* low-density non-crystalline InGaZnO4 (mass density 4.75 g/cm³), O atom (bonded to 2 In and 2 Ga; 3.17 Å from the defect) at an O vacancy holding one H (charge +1; as H on metal; the missing O was bonded to 1 In, 1 Ga and 1 Zn; nearest metals Zn at 1.8 Å, Ga at 2.2 Å, In at 2.2 Å, Ga at 3.2 Å and Zn at 3.7 Å): LAK on r2SCAN geometries (remark: such values missed their lab check; a learned potential made the glass) quadrupole coupling C_Q of ¹⁷O 3.38 MHz
* amorphous In-Ga-Zn oxide (In:Ga:Zn = 2:1:2), O atom (bonded to 2 In, 1 Ga and 1 Zn at 1.87 to 2.35 Å), defect-free, quenched sample 4: r²SCAN (remark: such values missed their lab check; a learned potential made the glass) quadrupole coupling C_Q of ¹⁷O -3.41 MHz, field-gradient asymmetry η 0.78
* amorphous In-Ga-Zn oxide (In:Ga:Zn = 4:1:1), O atom (bonded to 3 In; 2.79 Å from the defect) at an O vacancy (charge +2; the missing O was bonded to 3 In and 1 Ga; nearest metals In at 2.2 Å, Ga at 2.2 Å, In at 2.4 Å, In at 2.7 Å and Zn at 3.0 Å): r²SCAN (remark: such values missed their lab check; a learned potential made the glass; includes a lasting rearrangement of the glass) quadrupole coupling C_Q of ¹⁷O -3.07 MHz, field-gradient asymmetry η 0.74
* amorphous phase of In-Ga-Zn-O with 3:1:1 cation stoichiometry, O atom (bonded to 4 In; 3.68 Å from the defect) at interstitial H (charge -1; as a hydroxyl; nearest metals In at 2.7 Å, In at 2.7 Å, In at 2.9 Å, In at 3.0 Å and Ga at 3.0 Å): LAK on r2SCAN geometries (remark: such values missed their lab check; a learned potential made the glass; metals trap two of the electrons, and in HSE06 such forms are almost never as stable as charge +1) quadrupole coupling C_Q of ¹⁷O 2.04 MHz